Computed values

According to r2SCAN, the (110) surface plane of orthorhombic Au$_{3}$Cu (Pmmm, orthorhombic) (8.1 Å film) has a surface energy of 1.17 J/m². According to LDA, the point defect $\mathrm{Al_{Ga}}$ (12-fold site) in tetragonal CaPtGa$_{5}$ (P4/mmm, tetragonal) (1 in 20) has a density of states within about 0.4 eV of the Fermi level of 0.302 states/eV per atom.